DFT results

With HSE, we obtain for the Zr(Al)–Sc(Al) complex in w-aluminum nitride (charge -1, spin 1, about Cs symmetry, nucleus: Sc with 4 N at 2.07 to 2.13 Å, part of the defect, 2.79 Å from the atom with the most spin) (remark: not checked against measurements) a quadrupole coupling eQVzz/h of ⁴⁵Sc of -13.9 MHz and a field-gradient asymmetry η of 0.01.